First-principles data

| Formula | Space group | System | Method | Remark | Result |
|---|---|---|---|---|---|
| ZnMgO₂ | Pmc2₁ | C substitutional on O (C_{O}), ordered alloy, lattice site 2a, coordination shell Mg ×2, Zn ×2 at avg. 1.98 Å | r2SCAN with HSE06 band edges | a further charge may be stable | upper limit of the stable charge-state range 6 e; lower end of the stable charge-state range -1 e |
| amorphous ternary oxide containing indium and gallium in a mole ratio of 1 to 5 | - | O atom (bonded to 1 In and 2 Ga; 2.77 Å from the defect) at an O vacancy holding one H (charge -1; as H on metal; the missing O was bonded to 3 Ga; nearest metals Ga at 1.8 Å, Ga at 1.8 Å, Ga at 2.6 Å, Ga at 3.4 Å and Ga at 3.5 Å) | HSE06 on r2SCAN geometries | such values missed their lab check; a learned potential made the glass; metals trap two of the electrons, and in HSE06 such forms are almost never as stable as charge +1; includes a lasting rearrangement of the glass | ¹⁷O QCC (C_Q) -3.43 MHz |
| amorphous ternary oxide containing gallium and zinc in a mole ratio of 1 to 1 | - | Ga atom (bonded to 4 O; 1.82 Å from the defect) at an O vacancy (charge +2; the missing O was bonded to 2 Ga and 2 Zn; nearest metals Ga at 1.8 Å, Ga at 2.0 Å, Zn at 2.1 Å, Zn at 2.6 Å and Zn at 3.4 Å) | r²SCAN | such values missed their lab check; a learned potential made the glass | C_Q(⁷¹Ga) 12.2 MHz; quadrupole asymmetry parameter η 0.65 |
| non-crystalline SiO₂ carrying 4.1 fluorine atoms per nm² of surface | - | surface Si atom (bonded to 4 O, and to N of the adsorbate; 1.2 Å below the adsorbate-free surface's top heavy atom) beside intact adsorbed Hf(NEt2)4, surface concentration Γ = 0.69 nm⁻² | r2SCAN+rVV10 | one small patch, and a learned potential made the glass; the surface is metastable, as it has a lower form | smallest bonded Si–O distance 1.67 Å; longest Si–O bond length 1.81 Å; length of the Si-N bond to the adsorbed species 1.90 Å |
| BuSH adsorbed on bare monoclinic ZrO2(-111) | - | coverage 0.75 per nm², reacted: split into C4H9S (on Zr) and H (on O), 1 S-H bond opened | rev-vdW-DF2//r2SCAN+rVV10 | not checked against measurements; other products may be lower | reaction energy for chemisorption from the gas, with reaction at the surface (negative = exothermic) -1.48 eV |
| bare AlN(10-10) | - | ordered monolayer of the thiol C6H6S (R-SH → RS* + H*, R = phenyl, H* on a surface anion), 2.59 molecules per nm², 2 per cell | r2SCAN+rVV10 on rev-vdW-DF2 geometries | this kind of calculation missed its lab check; such changes were mostly too negative | work function change upon coating (vacuum level shift, no band bending) -0.61 eV |
| surface reaction HCOOH_ads → COOH_ads + H_ads on Mo(321) with 7.2 × 10¹⁴ cm⁻² of preadsorbed Cl | - | lateral cell area: 1.11 nm² | RPBE//rev-vdW-DF2 | the barrier may be too high, as the path starts above the reactants' lowest state; any barrier to entering the layer is left out | apparent activation energy relative to the gas-phase reactant 0.67 eV |
| vacant O site near the interface of amorphous Al₂O₃ on bixbyite-phase In₂O₃(001) | - | 0.1 Å into the bixbyite In2O3 from interface 2, at a site bonded to 1 Al + 2 In | HSE06 | one site in one model; shallow levels aren't counted | charge state stable throughout the bixbyite In₂O₃ bandgap 2 e |